First-principles data

Compound  Symmetry  Theory  Result
TlHSnF$_{6}$  P1  PBEsol  a-axis length 4.848 Å; unit-cell parameter b 5.474 Å; lattice parameter c 5.900 Å
TiNi$_{2}$ZnAl$_{4}$  C2/m  HSE06  D(E) averaged from about 0.4 eV below to about 0.4 eV above E$_{F}$ 0.312 states/eV per atom